DFT results

DFT (r2SCAN) run on ZnInAlO4 (001) (#63), a half-occupied layer of In termination above O, from the bulk band edges finished: CBM depth below vacuum = 3.73 eV
r2SCAN with HSE06 band edges run on yttrium oxide fluoride (#14), antisite fluorine on the oxygen sublattice (F_O) finished: unpaired electron number in the q = +1 state = 0.00, unpaired electron number in the q = 0 state = 1, unpaired electron number in the q = -1 state = 0.00
DFT (r2SCAN) run on NbP2S8 (P-4n2), (001) surface, ending in 2 S over P finished: direction-averaged surface stress (tensile positive) = -0.1 N/m
DFT (r2SCAN) run on Mg8Ga (110) (#139), 3 Mg termination above Mg2Ga finished: γ_surf = 0.81 J m⁻²